Cu8GaSiGe (Imm2)
functional: HSE
average DOS within approximately ±0.4 eV of the Fermi level: 0.222 states/eV per atom
mixing energy relative to Cu8GaGe2 and Cu8GaSi2 in the Immm structure: 0.267 meV atom⁻¹

B2 NiAl (Pm-3m), Mn substituting for Ni, 1 in 16
functional: AM05
average DOS within approximately ±0.4 eV of the Fermi level: 0.496 states/eV per atom

Zr2WMoS8 (Pm), neutral vacant sulfur site (Vac_S) (site 6 of 8), calculated in a cell of 24 atoms
functional: SOGGA11
average DOS within approximately ±0.4 eV of the Fermi level: 0.462 states/eV per atom

NiVO4 (Imma)
functional: GGA-PBEsol
remark: doubtful: the moment doesn't fit the electron count, so bands are partly filled on this k-mesh
average DOS within approximately ±0.4 eV of the Fermi level: 0.519 states/eV per atom
DOS spin polarization near E_F: 8.00 %
maximum spin magnetic moment on a single atom: 0.129 μ_B

CaMgSb (I4/mmm)
functional: r2SCAN+SOC
average DOS within approximately ±0.4 eV of the Fermi level: 0.185 states/eV per atom

CaScMg4Cu4 (P-1)
functional: r²SCAN
average DOS within approximately ±0.4 eV of the Fermi level: 0.529 states/eV per atom
frequency of the highest optical mode at Γ in the computed cell: 275.0 cm⁻¹

Sr3HfFe2O9 (P-3m1), neutral vacant iron site (Vac_Fe), calculated in a cell of 45 atoms
functional: GGA-PBEsol
average DOS within approximately ±0.4 eV of the Fermi level: 0.189 states/eV per atom
DOS spin polarization near E_F: -56.68 %
net spin magnetisation per cell: 14 μ_B
maximum spin magnetic moment on a single atom: 2.068 μ_B

Cu2GeTe3 (Imm2)
functional: r²SCAN
average DOS within approximately ±0.4 eV of the Fermi level: 0.199 states/eV per atom